## Si: silicon with 1 As and 1 B added, and 1 Si removed, in charge state +1, structure 87adea
PBEsol results
energy change from the start: -0.45 eV

## HfO2: polar orthorhombic HfO2 with 5 H added, in charge state +1, structure 65dbb6
PBEsol results
energy change from the start: -0.33 eV